We ran our DFT code (PBEsol) on Si: the Si(001) surface with 1 B, 2 P and 2 H added, and 2 Si removed, structure 28fdd9 and found that its ΔE vs. initial structure is -0.34 eV.
We ran HSE06 on BaGaGeH (P3m1) and found that its computed electronic band gap is 0.95 eV.
We ran r2SCAN on hydrogen at an interstitial site in Ga1 Pt2 Sb1 Zr2 (P-4m2, #115) and found that its H binding energy (one added atom) is -1.18 eV, its effective volume of one added hydrogen atom is 3.3 Å3 and its difference in total cell magnetic moment (with minus without one interstitial H atom) is 0.00 μ_B.
When As1 Ge1 Rh1 (P21/c, #14) is calculated with r2SCAN, the cell volume per atom is 16.9 A^3/atom.
We ran r2SCAN on Al1 Li1 O4 Ti1 (Imma, #74) and found that its magnetic moment is 0.00 μB per atom.
We ran r2SCAN on TiNbPt6 (P4/mmm) (no spin) and found that its cell volume per atom is 15.4 A^3/atom.
We ran PBE on Ag2 La1 Sc1 (Fm-3m, #225) and found that its mass density is 6.76 g/cm³, its E_compound − E_competing phases is 62 meV atom⁻¹, its cohesive energy of the solid is 3.57 eV/atom and its DOS at the Fermi level is 0.91 per eV per atom.
When the (11-20) surface of LiAlPH (P3m1) is calculated with r2SCAN+rVV10, the E_surf is 0.92 J/m2.
When sodium-doped SnO with a dopant concentration of 10^19.7 cm⁻³, grown at 250 °C and anion share 1 is calculated with VASP (PBEsol with hybrid band edges), the log₁₀ of the valence-band hole concentration in cm⁻³ is 19.61 and the base-10 logarithm of the compensating charge per cubic centimeter is 14.19.
When Au2 P2 Tl1 (Cmcm, #63) is calculated with r2SCAN, the cell volume per atom is 21.3 A^3/atom.
We ran our DFT code (r2SCAN) on GaSb, doped with 10^20.56 cm⁻³ Zn, grown at 700 °C with anion share 0.6 and 10^−3 bar of hydrogen, annealed at 350 °C (remark: in holes, at the solubility limit) and found that its base-10 logarithm of the doping limit per cm³ is 20.77.
When Cd1 I1 (P-3m1, #164) is calculated with DD-r2SCANH with spin-orbit coupling, the Eg^dir − Eg (DD-r2SCANH) is 0.00 eV.
We ran r2SCAN+rVV10 on Ag1 F3 Zn1 (Pm-3m, #221) and found that its magnetic moment is 0.00 μB per atom.
When Ba1 Mg1 Na2 O8 P2 (P-3, #147) is calculated with r2SCAN, the heat of formation is -2.81 eV/atom.
When Ac1 Lu1 Pt1 (I4/mmm, #139) is calculated with r2SCAN, the heat of formation is -0.91 eV/atom.
When Be-doped (10^17.4 cm⁻³) GaAs alloyed with 32% AlAs and grown at 900 °C with an anion share of 0.5 is calculated with our DFT code (r2SCAN) (remark: in holes, at the solubility limit), the base-10 logarithm of the doping limit per cm³ is 20.31.